With DFT (r2SCAN), we obtain for Ag2ZnSnS3Te (space group Cm) a lattice constant a of 8.162 Å, a lattice constant b of 7.838 Å, a lattice constant c of 7.432 Å, a density of 5.209 g/cm³, a mean distance to the nearest neighbour of 2.449 Å and a β of the conventional cell of 123.3 °.
Calculations on HfSe2 (space group R-3m) (-3% biaxial strain in the (0001) plane) with HSE06+D3 yield a lattice constant a of 3.625 Å, a lattice constant c of 19.70 Å, a density of 7.476 g/cm³, a mean distance to the nearest neighbour of 2.636 Å, a shortest distance from Se to its first shell of neighbours of 2.636 Å and a longest distance from Se to its first shell of neighbours of 2.636 Å. When unstrained HfSe2 (P-3m1) is measured, the density is 7.46 g/cm³.
Calculations on Al3P2As (space group Imm2) (at 1 GPa) with DFT (r2SCAN) yield a lattice constant a of 3.902 Å, a lattice constant b of 11.71 Å, a lattice constant c of 5.517 Å, a density of 2.871 g/cm³, a mean distance to the nearest neighbour of 2.373 Å and a shortest distance from Al to its first shell of neighbours of 2.362 Å.
Calculations on ordered MoS0.5Se0.5Te (space group R3m) with r2SCAN+rVV10 yield a lattice constant a of 3.390 Å, a lattice constant c of 40.03 Å, a density of 6.979 g/cm³, a mean distance to the nearest neighbour of 2.561 Å, a shortest distance from Se to its first shell of neighbours of 2.534 Å and a longest distance from Se to its first shell of neighbours of 2.534 Å.
Calculations on Sr3AsBr3 (space group Pm-3m) with DFT (r2SCAN) yield a lattice constant a of 6.254 Å, a density of 3.920 g/cm³ and a mean distance to the nearest neighbour of 3.127 Å.
With r2SCAN+rVV10, we obtain for PtTaS3Se (space group P3m1) a lattice constant a of 3.489 Å, a lattice constant c of 11.45 Å, a density of 7.580 g/cm³ and a mean distance to the nearest neighbour of 2.449 Å.
With hybrid DFT (HSE06), we obtain for Pb2Sn2HgS5 (space group Cm) (+1.5% biaxial strain in the (010) plane) a lattice constant a of 7.476 Å, a lattice constant b of 4.172 Å, a lattice constant c of 17.05 Å, a density of 6.326 g/cm³, a mean distance to the nearest neighbour of 2.652 Å and a shortest distance from S to its first shell of neighbours of 2.366 Å.
With DFT (r2SCAN), we obtain for ordered In0.5GaAl0.5O3 (space group R-3) a lattice constant a of 5.162 Å, a lattice constant c of 13.64 Å, a density of 5.971 g/cm³, a mean distance to the nearest neighbour of 1.927 Å, a shortest distance from In to its first shell of neighbours of 2.162 Å and a longest distance from In to its first shell of neighbours of 2.162 Å.
With DFT (r2SCAN), we obtain for B3NP2 (space group Imm2) (+1.2% uniaxial strain along [001]) a lattice constant a of 3.003 Å, a lattice constant b of 9.014 Å, a lattice constant c of 4.295 Å, a density of 3.096 g/cm³, a mean distance to the nearest neighbour of 1.728 Å and a shortest distance from P to its first shell of neighbours of 1.929 Å.
With DFT-PBEsol, we obtain for Ti6HfNb2In3 (space group Cmmm) a lattice constant a of 4.749 Å, a lattice constant b of 14.18 Å, a lattice constant c of 6.446 Å, a density of 7.617 g/cm³ and a mean distance to the nearest neighbour of 2.808 Å.
Calculations on PdV4 (space group Fmmm) with DFT-PBEsol yield a lattice constant a of 3.062 Å, a lattice constant b of 4.244 Å, a lattice constant c of 20.43 Å, a density of 7.761 g/cm³ and a mean distance to the nearest neighbour of 2.511 Å.
Calculations on InCd2KSe4 (space group I-42m) with DFT (r2SCAN) yield a lattice constant a of 6.898 Å, a lattice constant c of 10.37 Å, a density of 4.676 g/cm³, a mean distance to the nearest neighbour of 2.678 Å, a shortest distance from In to its first shell of neighbours of 2.578 Å and a longest distance from In to its first shell of neighbours of 2.578 Å.